Q: What does rev-vdW-DF2 give for PbSiSb₂ (space group R3m)?
A: The mean atomic volume is 35.1 A^3/atom.

Task: estimate the PBEsol result for MAX-phase Zr₂InN.
Answer: mean atomic volume 17.0 A^3/atom

Q: What does PW91+U give for YHF (space group F4̄3m) (at 12 GPa)?
A: The mean atomic volume is 11.9 A^3/atom.

Task: estimate the PET-OMat-S (machine-learned potential) result for Sn₃C₂Si (space group Cm).
Answer: mean atomic volume 20.1 A^3/atom

Task: estimate the PBEsol result for In₄SbAs₃ (space group P4̄3m).
Answer: mean atomic volume 29.8 A^3/atom

Q: What does SevenNet-l3i5 (machine-learned potential) give for Ni₂NBr (space group P6̄m2) (at 10 GPa)?
A: The mean atomic volume is 12.4 A^3/atom.

Q: What does LDA give for CoCuAl (space group F-43m) (remark: doubtful)?
A: The mean atomic volume is 13.2 A^3/atom.

Q: What does PBEsol give for cubic tin monophosphide?
A: The mean atomic volume is 20.9 A^3/atom.

Task: estimate the rev-vdW-DF2 result for WMoS₂Se₂ (space group P6̄m2) (+0.5% axial strain in the [11̄00] direction).
Answer: mean atomic volume 19.2 A^3/atom

Q: What does LDA give for TiVGe₄ (space group F222) ((001)-plane biaxial strain: -1.6%)?
A: The mean atomic volume is 14.1 A^3/atom.

Task: estimate the PBE result for Ca₂Ag₃Ga₃ (space group Pm) ((010)-plane biaxial strain: +3%).
Answer: mean atomic volume 22.3 A^3/atom

Q: What does PBE give for CsBa₂PCl₂ (space group P6̄m2)?
A: The mean atomic volume is 38.1 A^3/atom.

Q: What does PET-OMat-S (machine-learned potential) give for Ti₅Co₁₁ (space group P4mm) ((100)-plane biaxial strain: -0.8%)?
A: The mean atomic volume is 11.9 A^3/atom.

Task: estimate the MACE-MPA-0 (machine-learned potential) result for ScPb₂SbO₆ (space group P4/mmm) (at 4 GPa).
Answer: mean atomic volume 13.5 A^3/atom

Task: estimate the PBE result for Ho₂MnGa₁₀ (space group I4/mmm).
Answer: mean atomic volume 19.2 A^3/atom

Q: What does r2SCAN give for SnWO₅ (space group Pm) ((010)-plane biaxial strain: +2.25%)?
A: The mean atomic volume is 14.1 A^3/atom.